DFT results

When trigonal Sr2MgH6 [P-3m1] (uniaxial strain ∥ [11-20]: -1%) is calculated with HSE06, the cell volume per atom is 12.0 Å³ per atom.